{"formula": "reaction Cu(hfac)(cod)* → Cu(CF3C(O)CC(CF3)O)(cod)* + H* on Al-terminated θ-CuAl2(001) precovered with 3.8 C2H5 per nm²", "case": "1.83 nm² cell, cod: 1,5-cyclooctadiene, hfac: hexafluoroacetylacetonate", "xc": "rev-vdW-DF2", "remark": "this method missed its lab check on clean surfaces' barriers; the surface itself rearranges; the layer rearranges into a higher form than its reference, and a lower one may exist", "E_a,app (from the gas-phase reactant) [eV]": 0.07}
{"formula": "4H-silicon carbide", "case": "C–O defect pair (C_i–O_i), 4H polytype, charge -2, C1 symmetry", "xc": "RPBE at r2SCAN's lattice", "C–O bond length at the defect [Å]": 1.432}
{"formula": "clean Co(0001)", "case": "F atom (bonded to 3 Co of the surface) of reacted CF2 (split into CF (on Co) and F (on Co)), coverage 1.19 per nm²", "xc": "PBEsol ΔSCF on r2SCAN+rVV10 geometries", "remark": "not checked against measurements; other products may be lower", "F 1s BE shift (after adding the work function of the surface without adsorbates, reference: F attached to C in CF2 vapor) [eV]": -6.59}
{"formula": "bixbyite Y2O3(111) − 3.1 O/nm² + 3.1 S/nm² (exchange on the bare surface)", "case": "1.94 nm² cell", "xc": "r2SCAN+rVV10", "remark": "from a provisional projection", "mean S-Y ICOHP for added sulfur bonded to 3 Y [eV]": -3.75, "mean sulfur–yttrium bond order (ICOBI) for added sulfur bound to 3 Y": 0.67}
{"formula": "Si(100)-(2×1), with one F on each dimer atom", "case": "C atom (in C9H17N2Zr; bonded to 3 H and N; one of 4 alike) of reacted ZrCp(NMe2)3 (split into C9H17FN2Zr (with F from the slab, on F) and C2H6N (on Si)), coverage 0.85 per nm²", "xc": "r2SCAN on r2SCAN+rVV10 geometries", "remark": "other products may be lower", "net Bader charge of the carbon atom in the ground state [e]": 0.47, "Q_Bader of C (final state, incl. core-hole charge) [e]": -0.71, "adsorbate's uptake of Bader electrons in response to core ionisation (overstates the charge transfer)": 0.11, "difference between the highest and lowest initial-state C 1s shifts of like atoms [eV]": 0.32}
{"formula": "N2H4* → NH2NH* + H* on Ru(0001) precovered with 11.8 F/nm²", "case": "1.02 nm² cell", "xc": "harmonic transition-state theory on optB88-vdW//rev-vdW-DF2", "remark": "the same calculation in rev-vdW-DF2 missed its lab check on clean surfaces' barriers; the barrier may be too high, as the path starts above the reactants' lowest state; any barrier to entering the layer is left out", "base-10 logarithm of the reaction probability per incident gas molecule at 300 °C, if not blocked by the layer": 0.0}
{"formula": "amorphous oxide of In and Ga in the atomic ratio 2:1", "case": "O atom (bonded to 2 In and 1 Ga; 3.68 Å from the defect) at an O vacancy holding two H (charge +2; as one H on metal and a hydroxyl; the missing O was bonded to 2 In and 2 Ga; nearest metals Ga at 1.8 Å, Ga at 1.9 Å, In at 2.7 Å, In at 3.2 Å and Ga at 3.5 Å)", "xc": "HSE06 on r2SCAN geometries", "remark": "such values missed their lab check; a learned potential made the glass; includes a lasting rearrangement of the glass", "nuclear quadrupole coupling constant C_Q of ¹⁷O [MHz]": 5.67}
{"formula": "diffusion of the pair of substitutional Ag and a vacancy on Al sites along the Σ5 (310)[001] symmetric tilt grain boundary in CsCl-type IrAl", "xc": "r²SCAN", "remark": "not checked against measurements", "energy of the defect at the boundary minus that of the same defect in bulk IrAl [eV]": -0.48}
{"formula": "substitutional Y_Hf defect at the (010) 180° domain wall of Pca2_1 Hf0.5Zr0.5O2", "case": "with the tetragonal pattern kept and the polar layers in register, cations ordered in planes that alternate along c, at -2% biaxial strain across the polar axis, charge -1, defect at (0, 0, 0) of the non-polar parent's cell, one defect per 53 Å² of wall, wall moving with oxygen staying in its cation tetrahedron", "xc": "HSE06 on r2SCAN+rVV10 geometries", "remark": "not checked against measurements; the wall slides freely from some places; uncorrected for its images' field, which can attract the wall", "largest overall uphill energy for the domain wall to get past the defect, easier of the two directions [eV]": 0.433, "overall barrier to wall passage through the defect, higher-barrier direction [eV]": 0.501}
{"formula": "reaction Rh(CH2CHCHCH2)(Cp)* → Rh(cyclo[CCHCHCHCH])(CH2CHCHCH2)* + H* on Rh(111) precovered with 7.6 CO per nm²", "case": "1.57 nm² cell", "xc": "harmonic transition-state theory on optB88-vdW//rev-vdW-DF2", "remark": "the same calculation in rev-vdW-DF2 missed its lab check on clean surfaces' barriers; an adsorbate's ring lies on the surface, and has nearly left its metal; the barrier may be too low, as DFT didn't follow the whole path; may be too fast, as any rise to the separated fragments isn't counted", "200 °C forward rate constant, log10(k/s⁻¹)": 5.5, "300 °C forward rate constant, log10(k/s⁻¹)": 6.8, "400 °C forward rate constant, log10(k/s⁻¹)": 7.8}
{"formula": "ZrO2:(Si,Ti) in the polar Pca2₁ phase, on 3.12% and 3.12% of cation sites respectively", "case": "stress-free, one quasi-random Zr30SiTiO64 cell, single domain, axis 1 the long one and 3 along the polarization as counted from fluorite", "xc": "GGA-PBEsol", "remark": "not checked against measurements; the polar phase is strongly distorted", "piezoelectric modulus e31 [C/m²]": -1.18, "piezoelectric modulus e32 [C/m²]": -2.47, "piezoelectric modulus e15 [C/m²]": -0.15, "piezoelectric modulus e24 [C/m²]": 1.19}
{"formula": "HfZrO4 (HZO)", "sg": "No. 7", "case": "La–Y defect pair (La_Zr–Y_Hf), polar orthorhombic phase, Hf and Zr in alternate (001) planes, charge 0, atom: O with 1 Hf at 2.06 Å, 1 Zr at 2.15 Å, 1 La at 2.27 Å and 1 Y at 2.29 Å, 2.3 Å from the defect", "xc": "PBEsol ΔSCF on r2SCAN geometries", "remark": "such values missed their lab check", "ΔE_B(O 1s) relative to the same site in the perfect lattice [eV]": -0.34, "O 1s BE shift referenced to the mean over O sites in the pristine host [eV]": -0.11}
{"formula": "CuAu-type InGaAs2", "case": "substitutional Ag impurity at the Ga site, an ordered alloy, in its lowest form at each charge", "xc": "HSE", "remark": "a charge isn't stable at this strain; not checked against measurements", "ΔE_form (+2% biaxial strain, (001) plane, q = -2, E_F at VBM) [meV]": -58}
{"formula": "clean monoclinic HfO2(001) surface", "case": "C atom (in C2H5; bonded to 3 H and C) of reacted AlEt3 (split into C4H10Al (on Hf and O) and C2H5 (on Hf)), coverage 0.95 per nm²", "xc": "r2SCAN ΔSCF on r2SCAN+rVV10 geometries", "remark": "its lab check passed, but had no case like this; the surface is metastable, as it has a lower form; other products may be lower", "C 1s binding energy (referenced to the vacuum level of the adsorbate-free surface, calibrated to one measured line) [eV]": 289.59}
{"formula": "(10-10) surface of β-Si3N4 with NH2 and NH coverages of 4.5 and 4.5 nm⁻²", "case": "surface N atom (bonded to 2 H, and to O of the adsorbate; donating an H bond to N; 0.6 Å above the adsorbate-free surface's top heavy atom) beside reacted O3 (split into H2NO (with NH2 from the slab, with no bond to the surface) and O2 (on Si)), coverage 0.76 per nm²", "xc": "r2SCAN ΔSCF on r2SCAN+rVV10 geometries", "remark": "its lab check passed, but had no case like this; other products may be lower; less sure, as electrons probably drifted into a level that the hole pulls down", "N 1s binding energy (referenced to the vacuum level of the adsorbate-free surface, calibrated to one measured line) [eV]": 405.14, "XPS chemical shift of N 1s from the substrate component [eV]": 3.80, "final-state contribution to the N 1s core-level shift relative to the substrate peak [eV]": 0.39}
{"formula": "Ti3SiC2 (titanium silicon carbide)", "sg": "No. 194", "case": "vacancy-mediated migration of Pd, on Si's site, paired with a vacancy of Si", "xc": "optB86b-vdW on r2SCAN geometries", "remark": "the same calculation in r2SCAN missed its lab check; diffusion in real samples may be far faster", "diffusion activation energy at the equilibrium vacancy concentration, bulk Si reference [eV]": 3.04}
{"formula": "TiB2 (titanium diboride)", "sg": "No. 191", "case": "substitutional Cr impurity at the Ti site", "xc": "r²SCAN", "Bader charge on Cr [e]": 1.10, "local magnetic moment on Cr [μB]": 1.77, "relaxation volume [Å3]": -2.0, "shortest Cr-B interatomic distance [Å]": 2.36, "shortest Cr-Ti interatomic distance [Å]": 3.03}
{"formula": "the reaction Si3H8* → SiH3SiH2* + SiH3* on Co/Si-terminated CoSi(100) precovered with 1.9 (Cp) per nm²", "case": "1.56 nm² cell", "xc": "rev-vdW-DF2", "remark": "this method missed its lab check on clean surfaces' barriers; the clean surface's cell may differ in width", "transition-state destabilisation relative to the clean surface, both energies referenced to the gas (positive = less stable) [eV]": 0.36}
{"formula": "an O vacancy with added N near the interface of amorphous Al2O3 on monolayer MoS2", "case": "1.5 Å into the amorphous Al2O3 from interface 1", "xc": "r2SCAN+rVV10", "remark": "one site in one model; the same calculation in HSE06 missed its lab check", "energy separation from the monolayer MoS2 VBM up to the (0/-1) transition level [eV]": 1.58}
{"formula": "2H-MoSe2", "sg": "P63/mmc", "case": "Ni on Mo's site", "xc": "G0W0@r2SCAN + r2SCAN+rVV10 relaxation energies", "remark": "less sure for a partly filled d or f shell; not converged with the cell's size; not checked against measurements", "E(0/-) - E_VBM [eV]": 0.54}
{"formula": "bare (10-10) face of GaN", "case": "surface N atom (bonded to 3 Ga, and to S of the adsorbate; 0.1 Å above the adsorbate-free surface's top heavy atom) beside reacted SF6 (split into F3S (on N), F (on N) and 2 × F (on Ga)), coverage 1.01 per nm²", "xc": "r2SCAN on r2SCAN+rVV10 geometries", "remark": "other products may be lower", "net Bader charge of the nitrogen atom in the ground state [e]": -1.43, "Q_Bader of N (final state, incl. core-hole charge) [e]": -1.24}
{"formula": "amorphous oxide of In and Ga in the atomic ratio 1:5", "case": "O atom (bonded to 1 In and 2 Ga; 3.07 Å from the defect) at an O vacancy (charge +2; the missing O was bonded to 1 In and 2 Ga; nearest metals Ga at 2.2 Å, In at 2.3 Å, Ga at 2.7 Å, Ga at 2.9 Å and Ga at 3.3 Å)", "xc": "r²SCAN", "remark": "not checked against measurements; a learned potential made the glass; without the cell's charged background, about 0.2 eV higher per unit of positive charge; with the core hole its sign may differ", "initial-state chemical shift of the O 1s binding energy from its mean in the defect-free film [eV]": 0.32, "ΔE_B(O 1s, initial state) with respect to the same site in the defect-free cell [eV]": 0.35}
{"formula": "c-boron nitride", "case": "Be–O defect pair (Be_B–O_N), in its lowest form at each charge", "xc": "DD-r2SCAN", "remark": "not checked against measurements", "lowest principal value of the force dipole tensor at defect charge q = 0 (positive when it dilates the crystal) [eV]": 4.5, "intermediate principal elastic dipole component, charge 0 (sign convention: positive = expansive) [eV]": 6.3, "largest principal value of the elastic dipole tensor in charge state 0 (positive for lattice expansion) [eV]": 6.3}
{"formula": "the gas-phase protolysis MoO2Br2 + CH3SH → MoO2(CH3S)Br + HBr", "xc": "transition-state theory with Eckart tunneling on ωB97M-V//ωB97X-D3(BJ)", "remark": "this method missed its lab check on rates", "log₁₀[k_∞(100 °C)/(cm³ molec⁻¹ s⁻¹)]": -23.6, "log₁₀[k_∞(200 °C)/(cm³ molec⁻¹ s⁻¹)]": -21.7, "log₁₀[k_∞(300 °C)/(cm³ molec⁻¹ s⁻¹)]": -20.4, "log₁₀[k_∞(400 °C)/(cm³ molec⁻¹ s⁻¹)]": -19.5}